With r2SCAN+rVV10 shifted to the HSE06 gap, we obtain for RbNaYCl5 in C2/c a refractive index for 589 nm light polarised parallel to the c-axis of 1.62, a refractive index n at 589 nm for polarisation normal to (100) of 1.64 and a refractive index along the b axis at 589 nm of 1.64.

Calculations on rhombohedral Eu2I2Te in #166 with r2SCAN+rVV10 shifted to the HSE06 gap yield a n(E ⊥ c) at 589 nm of 2.80 and a refractive index for 589 nm light polarised parallel to the c-axis of 2.34.

Calculations on monoclinic BiHgKS3 in #11 with r2SCAN shifted to the HSE06 gap+SOC yield a principal refractive index at 589 nm (axis inclined 18° to c) of 2.74, a principal refractive index at 589 nm (29° from a) of 3.00 and a refractive index along the b axis at 589 nm of 3.35.

Calculations on CsAsF4 in P21 with r2SCAN shifted to the HSE06 gap yield a principal refractive index at 589 nm (axis inclined 10° to c) of 1.49, a refractive index along the b axis at 589 nm of 1.51 and a principal refractive index at 589 nm (32° from a) of 1.56.